Computed values

PdPtMg4Ge2 (11-20) in P-6m2 (thickness t = 10.9 Å) was studied in GGA-PBEsol (remark: doubtful), where its density of states within about 0.2 eV of the Fermi level equals 0.228 states/eV per atom. Within r²SCAN, Sr2N2Cl in C2/c is found to have a density of states within about 0.2 eV of the Fermi level of 0.402 states/eV per atom. Within vdW-DF3-opt1, a (010)-cut slab of AgLa2Si (roughly 9 angstroms thick, using the ordered phase's crystallographic axes, outermost silver atoms replaced by lithium) is found to have a density of states within about 0.2 eV of the Fermi level of 0.952 states/eV per atom. Within GGA-PBEsol, the (001) surface of Mn6Co5Pt in Immm (12.1 Å film) is found to have a density of states within about 0.2 eV of the Fermi level of 0.997 states/eV per atom, a spin polarisation near the Fermi level of 42.08 % and a largest spin moment on one atom of 3.437 μB. Within r2SCAN+D3(BJ)-ATM+SOC, AlAg in P2_1/m is found to have a density of states within about 0.2 eV of the Fermi level of 0.220 states/eV per atom. Within GGA-PBEsol, a (100)-cut slab of GaSb (thickness ≈ 14 Å, Bi substituted for the outermost Sb) is found to have a density of states within about 0.2 eV of the Fermi level of 0.444 states/eV per atom. Within r²SCAN, GaNi2Ti (110) in P4/mmm (thickness t = 4.3 Å) is found to have a density of states within about 0.2 eV of the Fermi level of 0.663 states/eV per atom. La4As2TeS (110) in Imma (thickness t = 6.1 Å) was studied in HSE06, where its density of states within about 0.2 eV of the Fermi level equals 0.427 states/eV per atom. The (010) surface of Y2Rh2In in Immm (8.7 Å film) was studied in GGA-PBEsol, where its density of states within about 0.2 eV of the Fermi level equals 0.757 states/eV per atom. Within r2SCAN+rVV10, AlAgCo2 (11-20) in P-6m2 (thickness t = 5.3 Å) is found to have a density of states within about 0.2 eV of the Fermi level of 0.565 states/eV per atom, a spin polarisation near the Fermi level of -30.99 % and a largest spin moment on one atom of 1.839 μB. InNbTi2 in P4/mmm was studied in MS1, where its density of states within about 0.2 eV of the Fermi level equals 0.978 states/eV per atom and its mean Fermi velocity equals 3.361 10⁵ m/s. Within HSE06, Ta3Li2N5 (100) in C2/m (thickness t = 9.7 Å) is found to have a density of states within about 0.2 eV of the Fermi level of 0.113 states/eV per atom. Ni3PdPtFe5 (110) in P4mm (thickness t = 3.7 Å) was studied in GGA-PBEsol, where its density of states within about 0.2 eV of the Fermi level equals 1.078 states/eV per atom, its spin polarisation near the Fermi level equals -61.08 % and its largest spin moment on one atom equals 3.102 μB. The (10-10) surface of Y2Pt3Cu in P63/mmc (14.1 Å film) was studied in HSE06, where its density of states within about 0.2 eV of the Fermi level equals 0.411 states/eV per atom. Within vdW-DF3-opt2, Pd4Nb (100) in I4/m (thickness t = 12.5 Å) is found to have a density of states within about 0.2 eV of the Fermi level of 0.661 states/eV per atom. Within GGA-PBEsol, ZnNiAs (001) in P4/nmm (thickness t = 16.6 Å) is found to have a density of states within about 0.2 eV of the Fermi level of 0.541 states/eV per atom. The (101) surface of Pt5Al in P4/mmm (10.8 Å film) was studied in r²SCAN, where its density of states within about 0.2 eV of the Fermi level equals 0.863 states/eV per atom. InZnAg2 (100) in I4/mmm (thickness t = 6.2 Å) was studied in GGA-PBEsol (remark: doubtful), where its density of states within about 0.2 eV of the Fermi level equals 0.512 states/eV per atom. Ag6LaSr2 (10-10) in P6/mmm (thickness t = 7.1 Å) was studied in HISS (remark: doubtful), where its density of states within about 0.2 eV of the Fermi level equals 0.478 states/eV per atom. Within GGA-PBEsol, VIn2O5 (001) in Cmcm (thickness t = 10.3 Å) is found to have a density of states within about 0.2 eV of the Fermi level of 0.115 states/eV per atom, a spin polarisation near the Fermi level of 78.41 % and a largest spin moment on one atom of 0.701 μB. Within r²SCAN, ScLa4 (110) in I4/mmm (thickness t = 5.1 Å) is found to have a density of states within about 0.2 eV of the Fermi level of 2.061 states/eV per atom. Zn4AgAu2 in R-3m was studied in HSE12s, where its density of states within about 0.2 eV of the Fermi level equals 0.228 states/eV per atom. The (100) surface of Ca2Au2Zn in P4/mbm (7.3 Å film) was studied in PBEsol+D3 (remark: doubtful), where its density of states within about 0.2 eV of the Fermi level equals 0.631 states/eV per atom. The (101) surface of V8Pt in I4/mmm (5.7 Å film) was studied in GGA-PBEsol, where its density of states within about 0.2 eV of the Fermi level equals 1.424 states/eV per atom. Within HSE12s, the (100) surface of Au8In in C2/m (4.3 Å film) (remark: doubtful) is found to have a density of states within about 0.2 eV of the Fermi level of 0.232 states/eV per atom. Al8Cu2Co (001) in C2/m (thickness t = 14.9 Å) was studied in LDA, where its density of states within about 0.2 eV of the Fermi level equals 0.353 states/eV per atom. Within r²SCAN, U2N3 (0001) in P-3m1 (thickness t = 5.7 Å) is found to have a density of states within about 0.2 eV of the Fermi level of 0.980 states/eV per atom, a spin polarisation near the Fermi level of 100 % and a largest spin moment on one atom of 1.276 μB. Within r²SCAN, the (10-10) surface of Y2Pt4InAl in P-3m1 (3.8 Å film) (remark: doubtful) is found to have a density of states within about 0.2 eV of the Fermi level of 0.584 states/eV per atom. Within GGA-PBEsol, AgAuMn in I4mm is found to have a density of states within about 0.2 eV of the Fermi level of 0.316 states/eV per atom, a mean Fermi velocity of 7.674 10⁵ m/s, a spin polarisation near the Fermi level of -5.82 % and a largest spin moment on one atom of 3.906 μB. Co4Rh (10-11) in R-3m (thickness t = 6.6 Å) was studied in optB88-vdW, where its density of states within about 0.2 eV of the Fermi level equals 1.373 states/eV per atom, its spin polarisation near the Fermi level equals -53.50 % and its largest spin moment on one atom equals 1.937 μB. ZrHfAs2S2 in Imm2 was studied in HISS, where its density of states within about 0.2 eV of the Fermi level equals 0.125 states/eV per atom. The (100) surface of Ca2Sc2Sb2P in I4/mmm (12.1 Å film) was studied in r²SCAN, where its density of states within about 0.2 eV of the Fermi level equals 0.604 states/eV per atom.